Formula  Space group  System  Theory  Remark  Result
GeNb2O6  R3  -  r²SCAN  -  ion-clamped dielectric constant 5.21; lattice contribution to the permittivity ε_latt 36.5; real part of the refractive index 2.28; birefringence δ 0.037; sub-bandgap reflectance 0.153; electronic polarizability αe 17.1 Å³ per formula unit
AgInGeSe4  I-4  holes  r2SCAN+SOC  -  maximum power factor divided by relaxation time at 300 K 31 ×10¹⁰ W/(m K² s); maximum power factor divided by relaxation time at 600 K 42 ×10¹⁰ W/(m K² s); maximum power factor divided by relaxation time at 900 K 44 ×10¹⁰ W/(m K² s)
K2MgN4H8  P21/c  hole carriers  HSE06+SOC  The holes are so heavy that they may hop rather than move in bands, which the calculation assumes  absolute Seebeck coefficient S(T = 600 K) at doping level N = 1e+18 cm⁻³ 801 μV/K; absolute Seebeck coefficient S(T = 600 K) at doping level N = 1e+19 cm⁻³ 602 μV/K; absolute Seebeck coefficient S(T = 600 K) at doping level N = 1e+20 cm⁻³ 403 μV/K; absolute Seebeck coefficient S(T = 600 K) at doping level N = 1e+21 cm⁻³ 201 μV/K
MnMg3Te4  Pmn21  -  HSE  -  ion-clamped dielectric constant 5.20; real part of the refractive index 2.28; birefringence δ 0.030; sub-bandgap reflectance 0.152; electronic polarizability αe 36.7 Å³ per formula unit
BaI2  P-62m  at 300 K  r2SCAN+rVV10  -  lattice contribution to the thermal conductivity along a within one grain of size 100 nm 0.34 W/(m K); lattice thermal conductivity κL of an individual 100 nm crystallite along the b axis 0.34 W/(m K); intragrain lattice thermal conductivity along c for a grain size of 100 nm 0.44 W/(m K)
BiAuRb2  Cmcm  -  r2SCAN+rVV10  without LO-TO splitting  highest optical phonon frequency at Γ 151 cm^-1
GaLaO3  I4/mcm  electron carriers  HSE06+SOC  -  peak thermoelectric power factor per relaxation time at 900 K for a thermopower magnitude of 100 μV/K or more 17 ×10¹⁰ W/(m K² s)
CrScZnO4  Imma  -  r2SCAN+U  -  average on-site harmonic force constant for zinc 150 N/m; average on-site harmonic force constant for scandium 289 N/m; average on-site harmonic force constant for chromium 346 N/m; average on-site harmonic force constant for oxygen 216 N/m